Simulation summary

When KZn(HPO4)(H2PO4)·H2O [P-1] is calculated with DFT (r2SCAN), the heat of formation is -1.81 eV atom⁻¹.

We ran DFT (r2SCAN) on monoclinic Zr3Ga7 [C2/m, No. 12] and found that its heat of formation is -0.56 eV atom⁻¹.

When cubic Ta15Ru [Pm-3m, No. 221] is calculated with DFT (r2SCAN), the heat of formation is -0.07 eV atom⁻¹.

When C18H14O2S2 [P-1] is calculated with r²SCAN+rVV10, the heat of formation is -0.03 eV atom⁻¹.

We ran r²SCAN+rVV10 on rhombohedral Rb4NiAs2 [R-3m, No. 166] and found that its heat of formation is -0.40 eV atom⁻¹.

When orthorhombic Sc6RhCu2 [Immm, No. 71] is calculated with DFT (r2SCAN), the heat of formation is -0.34 eV atom⁻¹.

We ran r²SCAN+rVV10 on trigonal SrHgNpBr6 [P312, No. 149] and found that its heat of formation is -1.62 eV atom⁻¹.

We ran r²SCAN+rVV10 on CaY3Te4 [Cmmm] and found that its heat of formation is -1.63 eV atom⁻¹.

When Y3Co3Al4 [Pnma] is calculated with DFT (r2SCAN), the heat of formation is -0.40 eV atom⁻¹.

We ran r²SCAN+U+rVV10 on tetragonal K3Mn2I2Cl5 [I4/mmm, No. 139] and found that its heat of formation is -1.78 eV atom⁻¹.

We ran DFT (r2SCAN) on PtAu2Zn [P4mm] and found that its heat of formation is -0.24 eV atom⁻¹.

We ran r²SCAN+rVV10 on TlPbGeCl5 [C2/c] and found that its heat of formation is -1.14 eV atom⁻¹.

We ran DFT (r2SCAN) on KAuO2 [Pmmm] and found that its heat of formation is -0.91 eV atom⁻¹.

When monoclinic Pt6Bi2As [C2/m, No. 12] is calculated with DFT (r2SCAN), the heat of formation is -0.11 eV atom⁻¹.

We ran r²SCAN+rVV10 on cubic NaBaHgAs [F-43m, No. 216] and found that its heat of formation is -0.77 eV atom⁻¹.

When trigonal AgBiCoF6 [P-31c, No. 163] is calculated with r²SCAN+U, the heat of formation is -2.13 eV atom⁻¹.